According to r2SCAN+rVV10, Pca2₁ HfO2 with 6.25% Si on the cation sites ((111) film, biaxial strain ε = +1%, one quasi-random cation arrangement in a Hf30Si2O64 cell) has an average Bader charge of Si of 3.30 e, an average Bader charge of Hf of 2.73 e and an average Bader charge of O of -1.38 e.